DFT results

[PBEsol+DMFT] Heusler MnCo2Si in Fm-3m, Ge substituting for Mn, 1 in 8: max. long-lived d moment (PM state) = 3.323 Bohr magnetons, maximum short-time (τ = 0) d-shell moment = 3.516 Bohr magnetons
[PBEsol+DMFT] Mn2 O8 Sn3 in C2/m, #12, P dopant on an O site (next to 3 Sn), on 1 of 16 sublattice sites: max. long-lived d moment (PM state) = 4.859 Bohr magnetons, maximum short-time (τ = 0) d-shell moment = 4.873 Bohr magnetons